Simulation summary

mTASK gives layered hexagonal MoMgN₂ (sheared by +4.5% between the [112̄0] and [0001] axes) a median optical transition energy of 5.399 eV.

CHGNet 0.3.0 (machine-learned potential) predicts that MoMg₂O₅ (C2, #5) has a volume per atom of 12.5 Å³/atom.